First-principles data

Crystal	System	Theory	Shortest bond from adsorbate Mo to surface S [Å]	Largest change in Mo-Cl bond length on adsorption [Å]	Largest change in Mo-O bond length on adsorption [Å]
MoO2Cl2 adsorbed on Ge(100)-(2×1), with one SH and one H on each dimer, and every SH on the same side of the row	coverage 0.78 per nm², intact	r2SCAN+rVV10	2.74	0.069	0.028